Calculated properties

At the rev-vdW-DF2//PBE0-D3(BJ) level, the gas-phase reaction cyclo[C(CH2CH3)CH2CH2CHCHCH] → cyclo[C(CHCH3)CH2CHCHCHCH] + H2 (remark: not checked against measurements) shows a reaction enthalpy at 298 K of 84.5 kJ/mol.
According to HSE06, Nb_W–H_ad complex in free-standing monolayer 2H-WSe2 (remark: the same atoms are lower as another defect; a lower bound, as the guest's own compounds aren't counted; not checked against measurements) has a neutral-state formation energy ΔH_f (W-rich limit, Nb in equilibrium with bcc Nb and H with H2 gas) of -0.42 eV and a neutral-state formation energy ΔH_f (Se-rich limit, Nb in equilibrium with bcc Nb and H with H2 gas) of -2.36 eV.
According to ωB97M-V//ωB97X-D3(BJ), gaseous Fe(CO)3(N2) (name: tricarbonyl(dinitrogen)iron) (remark: a ground state's spin is unsure) has an E(cation//cation) − E(cation//neutral) of -0.92 eV.
According to r²SCAN+rVV10, a surface Hf atom (bonded to 5 O and 2 Cl; 2.3 Å below the surface's top heavy atom; one of 3 alike) of chlorinated monoclinic HfO2(-111), with 2.3 terminal Cl and 6.9 bridging Cl per nm² has a minimum bond distance r_min(Hf–O) of 1.98 Å, a length of the longest hafnium–oxygen bond of 2.31 Å, a minimum bond distance r_min(Hf–Cl) of 2.42 Å and a length of the longest hafnium–chlorine bond of 2.73 Å.
According to r²SCAN, orthorhombic SrNi5P3 (Cmcm) (structure optimized with r2SCAN, axes chosen so that b > c > a) has a mean Fermi velocity v_F of 3.03 ×10⁵ m/s.
At the detailed balance with unit sticking on optB88-vdW//rev-vdW-DF2 level, CpH adsorbed on Rh(211) (remark: the same calculation in rev-vdW-DF2 missed its lab check on binding energies) shows a common logarithm of the desorption rate coefficient k_des in s⁻¹ at 200 °C of -10.4, a common logarithm of the desorption rate coefficient k_des in s⁻¹ at 300 °C of -5.5 and a common logarithm of the desorption rate coefficient k_des in s⁻¹ at 400 °C of -2.1.
At the r²SCAN level, a Zn atom (bonded to 5 O; to 4 O without the defect; 3.74 Å from the defect) at an O vacancy (charge +2; the missing O was bonded to 1 In and 2 Ga; nearest metals Ga at 1.9 Å, Ga at 2.2 Å, In at 2.3 Å, Zn at 2.8 Å and Zn at 2.9 Å) in amorphous InGaZnO4 (remark: not checked against measurements; a learned potential made the glass; without the cell's charged background, about 0.2 eV higher per unit of positive charge; with the core hole its sign may differ) shows a Zn 1s XPS binding energy shift (initial-state approximation) referenced to the mean of all Zn sites in the defect-free film of 0.03 eV and a Zn 1s binding energy shift without final-state effects, relative to the same atom in the absence of the defect of -0.35 eV.
According to ωB97M-V//r²SCAN+rVV10 with a CCSD(T) cluster correction, the reaction GeH4(g) → GeH3* + H* (dissociative adsorption) at the two atoms of one dimer (bare Ge and bare Ge) on otherwise H-passivated Si(001)-2×1 surface (in-plane supercell area 2.36 nm²) (remark: r2SCAN+rVV10 missed its lab check on barriers) has a transition-state energy relative to the adsorbed state of 0.71 eV, an apparent barrier referenced to separated reactants of 0.40 eV, a reverse barrier of 2.44 eV and an overall energy barrier (largest rise from any state to a later one) of 0.71 eV.
According to PBE0-D3(BJ)//ωB97X-D3(BJ), the gas-phase dissociative electron attachment e⁻ + CF2CFCF2 → CF2=C=CF2⁻ + F (parent molecule: pentafluoroallyl radical) (remark: not checked against measurements) has a thermodynamic threshold energy at 0 K of 2.24 eV.
According to r²SCAN, an O atom (bonded to 1 In, 1 Ga and 1 Zn; 2.83 Å from the defect) at interstitial H (charge -1; as a hydroxyl; nearest metals Zn at 2.3 Å, Zn at 2.4 Å, Ga at 2.5 Å, Ga at 2.6 Å and In at 2.6 Å) in amorphous In-Ga-Zn oxide (In:Ga:Zn = 3:1:1) (remark: not checked against measurements; a learned potential made the glass; it may ionize in a larger cell; metals trap two of the electrons, and in HSE06 such forms are almost never as stable as charge +1; without the cell's charged background, about 0.2 eV higher per unit of positive charge; with the core hole its sign may differ) has an O 1s XPS binding energy shift (initial-state approximation) referenced to the mean of all O sites in the defect-free film of -0.24 eV and an O 1s binding energy shift without final-state effects, relative to the same atom in the absence of the defect of -0.02 eV.
At the HSE06 level, hexagonal MgAu2Ga (P6_3/mmc) (remark: not checked against measurements) shows a S_F, summed over both spins of 21.9 Å⁻², a mean Fermi velocity v_F of 13.5 ×10⁵ m/s and a N(E_F) of 0.194 states/(eV atom).
At the HSE06 on r²SCAN geometries level, hexagonal GaN (P63mc) in which Si substitutes for 2.08% of the Ga (dopant concentration 9.2×10²⁰ cm⁻³) (regularly spaced neutral dopants, constrained to the pristine r2SCAN cell, no SO coupling) (remark: this method missed its lab check) shows a c-axis electron conductivity mass of the pristine host under equivalent rigid-band n-type doping of 0.376 mₑ and a conductivity effective mass perpendicular to c (pristine host, rigid-band model, same electron density) of 0.423 mₑ.